Calculated properties

| compound | symmetry | case | functional | remark | result |
|---|---|---|---|---|---|
| (101) surface of α-cristobalite SiO₂ with a single-silanol density of 4.9 nm⁻² | - | intact adsorbed [AlMe2Cl]2, surface coverage 0.61 nm⁻² | r2SCAN on r2SCAN+rVV10 geometries | partly dissociated, with a bond stretched by over 18% | shift of the vacuum level by the adsorbate (relative to the adsorbate-free surface) 0.14 eV |
| reaction Ni(CH2CHCH2)(Cp)* → Ni(CH2CHCH2)* + (Cp)* on Ni/Si-terminated NiSi(111) precovered with 1.9 (Cp) per nm² | - | supercell area of 1.54 nm² | rev-vdW-DF2 | a lower path may have been missed | Ni-C distance in the transition state (breaking bond) 3.46 Å; magnitude of the transition state's imaginary frequency (rigid slab) 33 cm-1; net Bader charge on the adsorbate in the transition state -1.19 e; zero-point correction to the forward barrier -0.10 eV |
| ZnO(10-10) (wurtzite, clean surface) | - | Mo atom (in F5Mo; bonded to 5 F, and to O of the surface) of reacted MoF6 (split into F5MoO (with O from the slab, on Zn) and F (on Zn)), surface coverage 0.75 nm⁻² | r2SCAN+rVV10 | other products may be lower | shortest bond length Mo-F 1.83 Å; longest bond length Mo-F 2.09 Å; bond length Mo-O (to the surface) 1.66 Å; height above the adsorbate-free surface's top heavy atom 3.3 Å |
| gaseous PbH | - | name: lead monohydride | binary-encounter-Bethe (BEB) theory on G0W0 levels//ωB97X-D3(BJ) | this method missed its lab check; too low, as an outer core shell is left out | peak total electron-impact ionization cross section 6.04 Å² |
| WPt₂ | Immm | (001) single crystal, in-plane transport perpendicular to [100], fully diffuse surface scattering (p = 0) | r2SCAN + a Boltzmann size-effect model | not checked against measurements; its bulk resistivity comes from a calculation that missed its lab check | thin-film resistivity at 295 K (5 nm thick) 30.0 μΩ cm; thin-film resistivity at 295 K (10 nm thick) 25.2 μΩ cm; thin-film resistivity at 295 K (20 nm thick) 22.8 μΩ cm |
| indium gallium oxide (amorphous, 1 In per 5 Ga) | - | O atom (neighbours Ga at 1.95 Å (which has 5 O), In at 2.08 Å (5 O), In at 2.09 Å (6 O), Ga at 2.27 Å (5 O)), defect-free, melt-quenched sample 1, broadened by 1 eV, energy scale aligned to the experimental peak of ZnO | LAK with a full core hole on r2SCAN geometries | such values missed their lab check; a learned potential made the glass | onset of the O K-edge absorption (where the cross-section reaches 0.25 Mb) 531.98 eV; centroid of the O K-edge absorption (over 528 to 548 eV) 538.74 eV; peak energy of the O K-edge absorption (1st of 3 peaks) 534.0 eV; peak energy of the O K-edge absorption (2nd of 3 peaks) 538.6 eV; peak energy of the O K-edge absorption (3rd of 3 peaks) 542.4 eV |
| the reaction HCOOH* → CHOH* + O* on Ir(111) precovered with 1.9 hfac per nm² | - | 1.61 nm² cell, hfac: hexafluoroacetylacetonate | rev-vdW-DF2 | this method missed its lab check on clean surfaces' barriers; any barrier to entering the layer is left out | energy of the transition state relative to the gas-phase reactant 0.18 eV |
| Si(CF₃)(OH)₂-OSiH₃ + HF Si-O bond-cleavage step in water, on a cluster model of a low-κ film or silane monolayer | - | 3 additional explicit water molecules, 1 M etchant, associative mechanism | ωB97M-V/SMD//B3LYP-D4 | this method missed its lab check | gas-phase electronic part of the Gibbs energy barrier at 25 °C -10.0 kJ/mol; continuum solvation part of the Gibbs energy barrier at 25 °C -20.1 kJ/mol; zero-point part of the Gibbs energy barrier at 25 °C 4.4 kJ/mol; thermal enthalpy part of the Gibbs energy barrier at 25 °C -1.7 kJ/mol; entropic (-TΔS) part of the Gibbs energy barrier at 25 °C 56.5 kJ/mol |
| Al₂SbAs | P-4m2 | Al-site Pd, alloy with an ordered atomic arrangement | r2SCAN+rVV10 | - | Bader charge of the Pd atom (defect charge +1) -0.20 e; Bader charge of the Pd atom (defect charge 0) -0.23 e |
| transformation of S(O)₂(OH)(OOH) plus GeH₃(GeH₃) into H₂SO₄ plus GeH₃(OGeH₃) under aqueous conditions | - | undissociated solutes at 1 mol L⁻¹ in pure water, no explicit solvent molecules | PBE0-D3(BJ)/SMD//B3LYP-D4 | checked against only a few measurements | Gibbs energy of reaction at 25 °C -352.4 kJ/mol |
| 4H-SiC | - | C-site S, 4H polytype, charge +1, spin 1/2, on the hexagonal site of C, about Cs symmetry, nucleus: Si with 4 C at 1.88 to 1.90 Å, 2.72 Å from the atom with the most spin | HSE | the isotropic part lacks core polarization | isotropic ²⁹Si hyperfine coupling a 4.41 MHz; axial ²⁹Si hyperfine coupling b (A∥ = a + 2b) -2.13 MHz |
| N₂H₄(ads) → 2 NH₂(ads) on Mo(110) with 6.2 preadsorbed I atoms per nm² | - | supercell area of 1.12 nm² | harmonic transition-state theory on rev-vdW-DF2 | this method missed its lab check on clean surfaces' barriers; only an estimate, as no saddle converged | log10 of the forward rate constant in s⁻¹ (200 °C) 7.1; log10 of the forward rate constant in s⁻¹ (300 °C) 8.3; log10 of the forward rate constant in s⁻¹ (400 °C) 9.1; log10 of the backward rate constant in s⁻¹ (300 °C, per site at unit coverages) -14.1 |
| GaN(0001) with an overlayer of Al₂O₃ | - | Ga atom (bonded to 1 O at 1.91 Å and 3 N at 1.93 to 1.94 Å; bonded to the added O; 1.7 Å into the GaN from the interface at the N face (000-1) of GaN) at an N dangling bond (backed by three Ga) with O in place of the N (charge 0; 1.2 Å into the GaN from the interface at the N face (000-1) of GaN) in a stack | HSE06 ΔSCF | atoms' shifts narrowly missed their lab check; one small model of the interface; the glass has partly ordered | core-level Ga 2p binding-energy shift (relative to the same atom without the defect) 0.20 eV |
| the reaction Ru(CH2CHCHCH2)(PhEt)(g) + 4 CH3CH2OH(g) → Ru(s) + 4 CH3CHO(g) + 6 C2H4(g) | - | PhEt: ethylbenzene | r2SCAN+rVV10//rev-vdW-DF2 | this method missed its lab check, putting depositions too far uphill | electronic reaction energy 5.20 eV; reaction free energy with each gas at 1 bar (200 °C) 0.39 eV; reaction free energy with each gas at 1 bar (300 °C) -0.47 eV; reaction free energy with each gas at 1 bar (400 °C) -1.33 eV |
| bilayer of GaSe-type GaInS2 (S-Ga-In-S from the bottom) on HfSe2 in AbC BaaB stacking | - | stacking notation starts at the bottom, capitals mark anions, common in-plane lattice imposed on the layers | HSE06-D3(BJ) on r2SCAN+rVV10 geometries | not checked against measurements; sensitive to the layer spacing, which this method didn't relax | energy relative to AbC AccA stacking 12.71 meV per unit cell |
| gaseous RhOI | - | name: iodooxorhodium | binary-encounter-Bethe (BEB) theory on G0W0 levels//ωB97X-D3(BJ) | not checked against measurements | electron-impact ionization rate coefficient (Maxwellian electrons, kT = 2 eV) 5.7e-16 m³/s; electron-impact ionization rate coefficient (Maxwellian electrons, kT = 3 eV) 4e-15 m³/s; electron-impact ionization rate coefficient (Maxwellian electrons, kT = 5 eV) 2.3e-14 m³/s; electron-impact ionization rate coefficient (Maxwellian electrons, kT = 10 eV) 1e-13 m³/s |